Computed values

| formula | space group | case | functional | remark | result |
|---|---|---|---|---|---|
| Fe3Co4Pd3 | P3m1, trigonal | Cu_Pd defect (site 3 of 3), 11.1% Cu | r²SCAN | - | DOS near EF (about ±0.4 eV) 0.783 states/eV per atom; spin polarization near the Fermi level -65.56 %; largest on-site spin moment 2.891 μB |
| Mo3VS7Te | Pm, monoclinic | Sb_S defect (site 7 of 7), 1 in 14 | HSE06+D3(BJ) | - | DOS near EF (about ±0.4 eV) 0.202 states/eV per atom |
| AgAl5 | P4/mmm, tetragonal | - | r²SCAN+SOC | - | DOS near EF (about ±0.4 eV) 0.349 states/eV per atom |
| Ta3B2 | P4/mbm | Ag substituting for Ta (6-fold site), 1 in 24 | r²SCAN+D3(BJ) | - | DOS near EF (about ±0.4 eV) 0.290 states/eV per atom |
| Pd3In7 | Im-3m | Ga substituting for Pd, 1 in 12 | HSE06 | - | DOS near EF (about ±0.4 eV) 0.191 states/eV per atom |
| Y2IrAuC | P4/mmm | - | optB86b-vdW | - | DOS near EF (about ±0.4 eV) 0.388 states/eV per atom |
| TaMo7Ga4C4 | Aem2, orthorhombic | far pair | r²SCAN-L | - | DOS near EF (about ±0.4 eV) 0.585 states/eV per atom |
| Ba4AgIn | P4/mmm, tetragonal | - | PBEsol | - | DOS near EF (about ±0.4 eV) 1.030 states/eV per atom |
| Y4Bi3 | I-43d, cubic | Y_i× defect, 28-atom cell | r²SCAN | - | DOS near EF (about ±0.4 eV) 0.880 states/eV per atom |
| Sr2Pd4Ge3Si | P-4m2 | - | vdW-DF2 | - | DOS near EF (about ±0.4 eV) 0.514 states/eV per atom |
| Ti6IrGe2 | P-62m | neutral O interstitial, 27-atom cell | r²SCAN+D3(BJ) | - | DOS near EF (about ±0.4 eV) 0.831 states/eV per atom |
| TiNb2Si6 | C222 | - | r²SCAN+SOC | - | DOS near EF (about ±0.4 eV) 0.268 states/eV per atom |
| NbAu2 | Cmcm, orthorhombic | Cu_Au defect, 1 in 24 | vdW-DF | - | DOS near EF (about ±0.4 eV) 0.651 states/eV per atom |
| SrPt4Ga2 | P42/mnm, tetragonal | - | HISS | - | DOS near EF (about ±0.4 eV) 0.300 states/eV per atom |
| Ta2NbW5 | Pmm2 | neutral W vacancy (site 2 of 3), 32-atom cell | LDA | - | DOS near EF (about ±0.4 eV) 0.867 states/eV per atom |
| Sc2BiTe | R3m, rhombohedral | C_i× defect, 28-atom cell | r²SCAN+SOC | - | DOS near EF (about ±0.4 eV) 0.488 states/eV per atom |
| Y8GaP3Se4 | R-3m | - | r²SCAN+D3(BJ)-ATM | - | DOS near EF (about ±0.4 eV) 0.270 states/eV per atom |
| PtIn2 | Fm-3m, cubic | Cd_Pt defect, 25% Cd | r²SCAN | - | DOS near EF (about ±0.4 eV) 0.373 states/eV per atom |
| HgInCl | I4/mmm | - | rMGGAC | - | DOS near EF (about ±0.4 eV) 0.103 states/eV per atom |
| UNiPt4 | F-43m, cubic | - | HSE06 | - | DOS near EF (about ±0.4 eV) 0.775 states/eV per atom |
| Co6CuAg | Pmm2, orthorhombic | - | r²SCAN | - | DOS near EF (about ±0.4 eV) 0.719 states/eV per atom; spin polarization near the Fermi level -61.74 %; G_VRH 66.72 GPa; Hill-averaged Young's modulus 177.8 GPa; largest on-site spin moment 2.041 μB; ΔH_mix relative to Co3Ag (Pmmn) and Co3Cu (Pmmn) 15.64 meV atom⁻¹ |
| Ag5BiTe6 | C2/m | - | r²SCAN | - | DOS near EF (about ±0.4 eV) 0.508 states/eV per atom |
| Ta5VSn2 | P-4m2, tetragonal | Nb_V defect, 1 in 4 | r²SCAN | - | DOS near EF (about ±0.4 eV) 0.990 states/eV per atom |
| La7Pt28Al19Sn2 | P1, triclinic | far pair | r²SCAN-L | - | DOS near EF (about ±0.4 eV) 0.305 states/eV per atom |
| SrZn2In | R3m, rhombohedral | - | r²SCAN | - | DOS near EF (about ±0.4 eV) 0.439 states/eV per atom |
| HfPdCuGa | F-43m, cubic | Mo_Hf defect, 1 in 8 | r²SCAN | - | DOS near EF (about ±0.4 eV) 0.307 states/eV per atom |
| MnAu4Zn3 | P4/mmm | - | WC | not the ground state | DOS near EF (about ±0.4 eV) 0.322 states/eV per atom; spin polarization near the Fermi level -17.73 %; largest on-site spin moment 3.984 μB |
| La4CoBiSb | Amm2, orthorhombic | - | HISS+SOC | - | DOS near EF (about ±0.4 eV) 0.518 states/eV per atom; ΔH_mix relative to La4CoBi2 (Cmmm) and La4CoSb2 (Cmmm) 0.736 meV atom⁻¹ |
| Ag3Sn | P63/mmc, hexagonal | - | PBEsol | - | DOS near EF (about ±0.4 eV) 0.261 states/eV per atom |
| RhCoZnSn | F-43m, cubic | - | PBEsol | - | DOS near EF (about ±0.4 eV) 0.580 states/eV per atom; spin polarization near the Fermi level 5.40 %; C11 183.8 GPa; C12 184.9 GPa; C44 87.97 GPa; largest on-site spin moment 0.211 μB |
| Zr4GaSi | I422, tetragonal | Zr_i× defect, 24-atom cell | SG4 | - | DOS near EF (about ±0.4 eV) 0.722 states/eV per atom |
| Hf4NbC5 | R-3m, rhombohedral | N_C defect (site 3 of 3), 1 in 20 | PBEsol | - | DOS near EF (about ±0.4 eV) 0.218 states/eV per atom |